Crystal; Space group; System; Theory; Remark; Result
HfO2 (polar orthorhombic, No. 29) doped with Mg and Ta on 3.12% and 6.25% of the cation sites respectively; -; zero pressure, one Hf29Ta2MgO64 SQS; LDA; not checked against measurements; "a-axis length 5.174 angstrom; b-axis lattice parameter 4.964 angstrom; lattice parameter c 4.989 angstrom"
HfO2 (polar orthorhombic, No. 29) doped with Mg and Nb on 6.25% and 12.5% of the cation sites respectively; -; zero pressure, one Hf26Nb4Mg2O64 SQS; GGA-PBEsol; not checked against measurements; "a-axis length 5.217 angstrom; b-axis lattice parameter 4.991 angstrom; lattice parameter c 5.027 angstrom"
zinc blende ZnO with S on 8.33% of the anion sites; -; stress-free, Zn48O44S4 cell; GGA-PBEsol; not checked against measurements; a-axis length 4.610 angstrom
Ge3N4; P6_3/m; isostructural with β-Si3N4; GGA-PBEsol; -; "unit cell dimension a 8.053 angstrom; c 3.083 angstrom"
wurtzite-type Zn0.67Mg0.33O containing La at 4.17% of cation sites and charge-balancing cation vacancies at 2.08% of cation sites; -; zero pressure, one Zn29Mg16La2O48 SQS; r²SCAN; not checked against measurements; "a-axis length 3.292 angstrom; lattice parameter c 5.139 angstrom"
polar orthorhombic (Pca21) Hf0.25Zr0.75O2 with Si on 3.12% of the cation sites; -; stress-free, one quasi-random Zr24Hf7SiO64 cell; GGA-PBEsol; not checked against measurements; "a-axis length 5.261 angstrom; b-axis lattice parameter 5.027 angstrom; lattice parameter c 5.051 angstrom"
rutile TiO2 supercell (8 formula units) containing 1 oxygen vacancy and 2 Al substituting for Ti; -; most stable of the arrangements considered, (110) epilayer, 50% of the pseudomorphic strain on RuO2, symmetry Cm, ideal rutile lattice directions, a no longer than b; GGA-PBEsol; "not checked against measurements; the film keeps a shear from its dopants' order"; "unit-cell dimension a 4.509 angstrom; unit cell parameter b 4.509 angstrom; c 3.021 angstrom"
rock salt-type ZnO:Li,Ga (16.7% Li, 16.7% Ga, relative to all cations); -; zero pressure, one Zn32Li8Ga8O48 SQS; GGA-PBEsol; not checked against measurements; a-axis length 4.226 angstrom